Computed values

Crystal  Symmetry  System  Functional  Surface formation energy [J/m2]
PbS (lead(II) sulfide)  Cmcm, orthorhombic  (111)-oriented surface, PbS termination above PbS  r²SCAN+rVV10  0.4
Mg1 N6 Sc5(110) surface  C2/m, monoclinic  a half layer of Sc termination above N, Sc, N and Sc  DFT (r2SCAN)  1.9
Ba7 F8 In2 Se6(100) surface  C2/m, monoclinic  Se termination above Se, BaIn, Ba, F, F and Se  DFT (r2SCAN)  0.4
B2 Ir2 Sr1(010) surface  Fddd, orthorhombic  B termination above SrIr₂  DFT (r2SCAN)  1.8
Al1 Y1 Zn1(101̄2) surface  P6₃/mmc, hexagonal  ZnAl termination above 2 Y  DFT (r2SCAN)  1.1
K6 O1 S6 Si2(010) surface  P2₁/c, monoclinic  K termination above S and K  r²SCAN+rVV10  0.3
C16H15CdClN2O2S  P-1  (010) surface, ending in H over H (out of CH), C (out of CH), H, 3 H, H and 3 C  r²SCAN+rVV10  0.1
BaTe₂ (barium ditelluride)  Pnma, orthorhombic  (001)-oriented surface, Te termination above Ba  r²SCAN+rVV10  0.6
LaPdSn2  Cmcm  (010) surface, ending in Sn over La  DFT (r2SCAN)  1.2
ε-Cu₃Sn(130) surface  Cmcm, orthorhombic  a half layer of Cu₂Sn₂ termination above Cu₃Sn, 4 Cu and Cu₂Sn₂  DFT (r2SCAN)  1.0
pyrite iridium oxide(100) surface  -  O termination above Ir  DFT (r2SCAN)  2.1
Ag1 Cu2 Sb1 Te4(001) surface  I4̄2m, tetragonal  a half layer of Cu termination above 2 Te  r²SCAN+rVV10  0.5
Sr3Ta2O8  C2/c  (110) surface, ending in SrO2 over O  DFT (r2SCAN)  0.6
RhCuGa2  Cmme  (001) surface, ending in half a plane of Cu over Ga  DFT (r2SCAN)  1.5
In1 S2 Sc1(0001) surface  P6₃/mmc, hexagonal  a half layer of In termination above S  DFT (r2SCAN)  0.1
ScRuGa  Imma  (110) surface, ending in half a plane of RuGa over Sc  DFT (r2SCAN)  1.7